First-principles data

## Pb4Zr2HfSnO12 (space group No. 107)
SevenNet-0 (machine-learned potential) results
remark: doubtful: the cell and its end members may not have kept one structure
alloy formation enthalpy from the P4mm parent compounds Pb2ZrSnO6 and Pb2ZrHfO6: -3.948 meV/atom